Computed values

We ran DFT (LDA) on a 2D sheet of TaS$_{2}$ (tantalum disulfide) (bilayer, 180° twist, S on top of S) and found that its work function is 5.34 eV. We ran DFT (LDA) on ordered Hf$_{0.5}$Zr$_{0.5}$N in P$\bar{6}$m2, no. 187 and found that its volume is 11.3 Å³ per atom. We ran DFT-PBEsol on TaN (tantalum nitride) in I4$_{1}$md, no. 109 and found that its hole mass (harmonic mean over directions) is 0.173 m_e. We ran DFT-PBEsol on Fe4Co2AgAu in Pmmm (1 + 1 superlattice) and found that its density of states within about 0.4 eV of the Fermi level is 0.850 states/eV per atom, its spin polarisation near the Fermi level is -54.82 % and its largest spin moment on one atom is 2.672 μB. We ran MACE-MPA-0 (machine-learned potential) on Cu$_{3}$PtNiCo in P3m1, no. 156 ((1+1) SL) and found that its bulk modulus is 166 GPa. When Hf3Ta3Ti2 in Pmmm (1 + 1 superlattice) is calculated with MACE-MPA-0 (machine-learned potential) (remark: doubtful: it relaxed to a cell whose proportions differ from the given one's by over 8%), the bulk modulus is 135 GPa. We ran r2SCAN+rVV10 on a 2D sheet of MoS$_{2}$ (molybdenum disulphide) (bilayer, 180° twist, S on top of S) and found that its ionization potential is 5.88 eV. When Fe2Co2PdPtNi2 in Pmmm (2 + 2 superlattice) is calculated with DFT-PBEsol, the volume is 11.8 Å³ per atom.